Simulation summary

Co3CuAl2 (P4mm), +3% biaxial strain in the (001) plane by PBEsol+SOC => electronic density of states near the Fermi level (within about 0.2 eV) 0.784 states/eV per atom, highest spin magnetic moment among all atomic sites 1.367 μB, magnitude of the largest atomic orbital magnetic moment 0.051 μB
Hf3Sb (Pm-3n, cubic), lattice fixed to that of Ti3Sb by DFT-PBEsol => calculated electronic band gap 0.00 eV
BeHg3Se2Te2 (R3m, rhombohedral) by DFT-r2SCAN => mass per unit volume 7.239 g/cm^3, average distance from each atom to its closest neighbor 2.589 Å, a-axis length 4.333 Å, unit-cell edge length c 43.33 Å, mean distance between the beryllium site and the 4 closest atoms 2.522 Å
Pb2Sn2HgS5 (Cm) by rev-vdW-DF2 => formation energy -0.55 eV/atom
Sn2AgMgSr (I-4m2, tetragonal), +3% strain applied along the [001] axis by AM05 => atomic volume 26.3 A^3/atom
AuPtSc (I4mm, tetragonal) by DFT-r2SCAN => atomic volume 17.7 A^3/atom
Zn2Mg2S3Te (R3m, rhombohedral), biaxial ε_∥ = +0.75%, (0001) plane by DFT-r2SCAN => ΔE vs. the undeformed cell 0.912 meV per atom, average in-plane stress (tensile positive) 0.821 GPa
AgIrCu2 (P4/mmm, tetragonal) by optB88-vdW => electronic density of states near the Fermi level (within about 0.2 eV) 0.581 states/eV per atom
MoCs2F5 (P4/mmm, tetragonal) by SCAN (remark: not the ground state) => highest spin magnetic moment among all atomic sites 2.600 μB
Zn3HgSeTe3 (R3m, rhombohedral) by DFT-PBEsol => C44 18.52 GPa, Hill-averaged Poisson ratio 0.319, polycrystalline longitudinal sound velocity 3.475 km s⁻¹, aggregate shear-wave velocity V_S 1.792 km s⁻¹, Debye temperature from elastic constants 196.7 K
PbSrP (P4/nmm, tetragonal), pressure: 1.5 GPa by DFT-r2SCAN => electronic density of states near the Fermi level (within about 0.2 eV) 0.249 states/eV per atom
Cu2AgFrSe2 (C2/m, monoclinic), biaxial ε_∥ = -1%, (010) plane by TM => atomic volume 29.8 A^3/atom